Simulation summary

Calculations on trigonal Ba3OS2 (space group No. 164) with MS0 yield a formation energy of -2.40 eV/atom.
Calculations on TlIn3P2Bi2 (space group C2) with DFT-HSE06 yield a formation energy of -0.07 eV/atom.
With MACE-MPA-0 (machine-learned potential), we obtain for orthorhombic PbSi7C2Ge6 (space group No. 44) a formation energy of 0.31 eV/atom.
With DFT-HSE06, we obtain for SrTeF6 (space group Fm-3m) a formation energy of -2.83 eV/atom.
With PET-OMat-S (machine-learned potential), we obtain for FeCo3Pd2 (space group P2/m) a formation energy of 0.04 eV/atom.
With PET-OMAD-S (machine-learned potential), we obtain for PtRhCuAl3 (space group Pmm2) a formation energy of -0.37 eV/atom.
Calculations on orthorhombic TaV2Si6 (space group No. 21) with DFT-PBEsol yield a formation energy of -0.57 eV/atom.
With r2SCAN+D3(BJ)-ATM, we obtain for rhombohedral ordered Mg0.25Zn0.75S0.75Se0.25 (space group No. 160) (remark: doubtful: it includes the strain energy of another functional's geometry) a formation energy of -1.14 eV/atom.